DFT results

r2SCAN run on SrCaPt (space group P21/c) finished: width of the photon-energy range with indefinite permittivity = 0.00 eV, chroma √(a*² + b*²) = 19, L* value = 75, a* (CIE 1976 L*a*b*) = 0.00, b* = 19, lowest principal plasma energy = 2.21 eV
r2SCAN run on Sm9Ga4 (space group I4/m) finished: width of the photon-energy range with indefinite permittivity = 0.00 eV, chroma √(a*² + b*²) = 2, L* value = 79, a* (CIE 1976 L*a*b*) = 1, b* = 2, lowest principal plasma energy = 1.51 eV
r2SCAN run on Ca2Rh12Sb7 (space group P-6) finished: width of the photon-energy range with indefinite permittivity = 0.00 eV, chroma √(a*² + b*²) = 5, L* value = 78, a* (CIE 1976 L*a*b*) = -1, b* = 5, lowest principal plasma energy = 1.65 eV
r2SCAN run on La3Pt4In7 (space group C2/m) finished: width of the photon-energy range with indefinite permittivity = 0.00 eV, chroma √(a*² + b*²) = 9, L* value = 81, a* (CIE 1976 L*a*b*) = 0.00, b* = 9, lowest principal plasma energy = 2.30 eV
r2SCAN+rVV10 run on CaBi2 (space group C2/m) finished: width of the photon-energy range with indefinite permittivity = 1.45 eV, chroma √(a*² + b*²) = 1, L* value = 78.9, a* (CIE 1976 L*a*b*) = 1, b* = 1, lowest principal plasma energy = 1.46 eV
r2SCAN run on Mn2Ga5 (space group P4/mbm) finished: width of the photon-energy range with indefinite permittivity = 0.00 eV, chroma √(a*² + b*²) = 7, L* value = 80, a* (CIE 1976 L*a*b*) = 0.00, b* = 7, lowest principal plasma energy = 3.33 eV
r2SCAN+rVV10 run on Zr3C2 (space group R-3m) finished: width of the photon-energy range with indefinite permittivity = 0.00 eV, chroma √(a*² + b*²) = 0.0, L* value = 72, a* (CIE 1976 L*a*b*) = 0.00, b* = 0.0, lowest principal plasma energy = 1.60 eV
r2SCAN run on Zr3N (space group R-3c) finished: width of the photon-energy range with indefinite permittivity = 0.00 eV, chroma √(a*² + b*²) = 4, L* value = 77.7, a* (CIE 1976 L*a*b*) = 1, b* = 4, lowest principal plasma energy = 2.73 eV
r2SCAN run on TmAu2 (space group I4/mmm) finished: width of the photon-energy range with indefinite permittivity = 0.00 eV, chroma √(a*² + b*²) = 19, L* value = 80, a* (CIE 1976 L*a*b*) = -8, b* = 17, lowest principal plasma energy = 5.13 eV
r2SCAN run on Er4UC4 (space group C2/m) finished: width of the photon-energy range with indefinite permittivity = 0.00 eV, chroma √(a*² + b*²) = 2, L* value = 70.4, a* (CIE 1976 L*a*b*) = 1, b* = 2, lowest principal plasma energy = 1.22 eV
r2SCAN run on PdTe5 (space group P2/m) finished: width of the photon-energy range with indefinite permittivity = 0.11 eV, chroma √(a*² + b*²) = 2, L* value = 87, a* (CIE 1976 L*a*b*) = 2, b* = 1, lowest principal plasma energy = 2.03 eV
r2SCAN+rVV10 run on Sc4Rh (space group I4/m) finished: width of the photon-energy range with indefinite permittivity = 0.00 eV, chroma √(a*² + b*²) = 4, L* value = 74, a* (CIE 1976 L*a*b*) = 3, b* = 3, lowest principal plasma energy = 1.92 eV